Computed values

Task: estimate the HSE result for tetragonal Sr$_2$CuO$_4$ in I4/mmm (8 GPa) (remark: without LO-TO splitting).
Answer: highest phonon wavenumber at q = 0 (without LO–TO splitting) 615 cm⁻¹

Task: estimate the r²SCAN result for orthorhombic Ba$_2$CuO$_3$ in Immm (+0.5% strain applied along the [001] axis) (remark: without LO-TO splitting).
Answer: highest phonon wavenumber at q = 0 (without LO–TO splitting) 456 cm⁻¹

Q: What does GGA-PBEsol give for hexagonal vanadium diboride (-1.5% strain applied along the [0001] axis) (remark: without LO-TO splitting)?
A: The highest phonon wavenumber at q = 0 (without LO–TO splitting) is 937 cm⁻¹.

Task: estimate the r²SCAN result for rhombohedral In$_3$GaAlN$_5$ in R3m (remark: without LO-TO splitting).
Answer: highest phonon wavenumber at q = 0 (without LO–TO splitting) 779 cm⁻¹

Q: What does r²SCAN give for TaRuNiCu in Pmmm (-0.8% biaxial strain in the (001) plane) (remark: without LO-TO splitting)?
A: The highest phonon wavenumber at q = 0 (without LO–TO splitting) is 262 cm⁻¹.

Task: estimate the HSE result for orthorhombic SrAgAsO$_4$ in Cmcm (with the lattice vectors of CaAgAsO$_4$) (remark: without LO-TO splitting).
Answer: highest phonon wavenumber at q = 0 (without LO–TO splitting) 899 cm⁻¹

Task: estimate the PET-MAD-S 1.6 (machine-learned potential) result for rhombohedral Pb$_4$ZnS$_2$Te$_3$ in R3m (remark: without LO-TO splitting).
Answer: highest phonon wavenumber at q = 0 (without LO–TO splitting) 240 cm⁻¹

Task: estimate the HISS+SOC result for tetragonal Ba$_2$IrZnN in P4/mmm (remark: without LO-TO splitting).
Answer: highest phonon wavenumber at q = 0 (without LO–TO splitting) 807 cm⁻¹

Q: What does GGA-PBEsol give for tetragonal Ta$_2$Pd in P4/nmm (remark: without LO-TO splitting)?
A: The highest phonon wavenumber at q = 0 (without LO–TO splitting) is 191 cm⁻¹.

Task: estimate the rev-vdW-DF2 result for GeS in P3m1 (+2% biaxial strain in the (0001) plane, other dimensions held) (remark: without LO-TO splitting).
Answer: highest phonon wavenumber at q = 0 (without LO–TO splitting) 330 cm⁻¹

Task: estimate the MACE-MPA-0 (machine-learned potential) result for cubic SrCaAgBi in F$\bar{4}$3m (remark: without LO-TO splitting).
Answer: highest phonon wavenumber at q = 0 (without LO–TO splitting) 127 cm⁻¹

Q: What does PET-OMat-S (machine-learned potential) give for rhombohedral Li$_4$AuBr$_5$ in R3m (remark: without LO-TO splitting)?
A: The highest phonon wavenumber at q = 0 (without LO–TO splitting) is 347 cm⁻¹.